First-principles data

Li8Th3ZrTe12 [C2]; r²SCAN; density 5.64 g/cm³; energy above competing phases 8 meV/atom; cohesive energy 3.90 eV/atom
monoclinic Zr8N7 [No. 12]; r²SCAN; density 7.11 g/cm³; energy above competing phases 1 meV/atom; cohesive energy 7.11 eV/atom; states at Fermi level 0.30 per eV per atom